Q: What does the Wannier-Mott model (on r2SCAN's masses and permittivity) give for ZnInGaS4 in P21/m (remark: by the Wannier-Mott model)?
A: The computed binding energy of the exciton associated with the optical gap is 0.06 eV.